rhombohedral Bi₂Sn₂Na (space group R3̄m) | PBEsol with the coupling to phonons | Sommerfeld coefficient γ 10.12 mJ/(mol K²)